Computed values

Task: estimate the SevenNet-l3i5 (machine-learned potential) result for the (11-20) surface of CoNiCu6 in P3m1 (3.7 Å film).
Answer: surface energy σ 1.73 J/m^2

Q: What does DFT (r2SCAN) give for the (001) surface of Sr2IrN2 in I4/mmm (12.4 Å film)?
A: The surface energy σ is 0.76 J/m^2.

Task: estimate the MACE-MPA-0 (machine-learned potential) result for a (001)-oriented surface of tetragonal Mn4UP2 in No. 136 (film thickness 5.4 Å).
Answer: surface energy σ 2.08 J/m^2

Task: estimate the SCAN+rVV10 result for a (010)-oriented surface of orthorhombic In2ScN3 in No. 71 (film thickness 4.6 Å) (remark: doubtful: it includes the strain energy of another functional's geometry).
Answer: surface energy σ 1.15 J/m^2

Q: What does r2SCAN+rVV10 give for a (100)-oriented surface of tetragonal SnNi2Zr2 in No. 136 (film thickness 10.5 Å) (remark: doubtful: it includes the strain energy of another functional's geometry)?
A: The surface energy σ is 2.24 J/m^2.

Q: What does mBEEF give for a (100)-oriented surface of tetragonal PdIr2Si2 in No. 127 (film thickness 7.0 Å) (remark: doubtful: it includes the strain energy of another functional's geometry)?
A: The surface energy σ is 2.17 J/m^2.

Task: estimate the optB86b-vdW+SOC result for the (100) surface of NpAsS in P4/nmm (5.7 Å film) (remark: doubtful: it includes the strain energy of another functional's geometry).
Answer: surface energy σ 1.36 J/m^2

Task: estimate the rev-vdW-DF2 result for a (110)-oriented surface of tetragonal CuNb5 in No. 123 (film thickness 9.3 Å) (remark: doubtful: it includes the strain energy of another functional's geometry).
Answer: surface energy σ 2.37 J/m^2

Q: What does hybrid DFT (HSE06) give for the (010) surface of NaBi2NbO6 in P21/c (12.1 Å film)?
A: The surface energy σ is 0.43 J/m^2.

Task: estimate the DFT (LDA) result for a (11-20)-oriented surface of rhombohedral KO3Br in No. 160 (film thickness 5.9 Å).
Answer: surface energy σ 0.29 J/m^2

Q: What does hybrid DFT (HSE06) give for the (110) surface of InSnBi in F-43m (12.9 Å film) (remark: doubtful: it includes the strain energy of another functional's geometry)?
A: The surface energy σ is 0.25 J/m^2.

Q: What does DFT (LDA) give for a (11-20)-oriented surface of trigonal Al6CuPt3 in No. 156 (film thickness 8.4 Å) (remark: doubtful: it includes the strain energy of another functional's geometry)?
A: The surface energy σ is 1.58 J/m^2.

Task: estimate the hybrid DFT (HSE06) result for a (101)-oriented surface of tetragonal SnPd2La2 in No. 127 (film thickness 12.2 Å) (remark: doubtful: it includes the strain energy of another functional's geometry).
Answer: surface energy σ 1.05 J/m^2

Task: estimate the DFT (LDA) result for a (100)-oriented surface of tetragonal Ag2LaSi2 in No. 139 (film thickness 4.3 Å).
Answer: surface energy σ 1.50 J/m^2

Q: What does PET-MAD-S 1.6 (machine-learned potential) give for the (110) surface of MgZr2Mo in P4/mmm (9.6 Å film)?
A: The surface energy σ is 1.65 J/m^2.

Q: What does r2SCAN+SOC give for a (10-10)-oriented surface of trigonal Rh3ZrY2 in No. 164 (film thickness 16.3 Å) (remark: doubtful: it includes the strain energy of another functional's geometry)?
A: The surface energy σ is 1.37 J/m^2.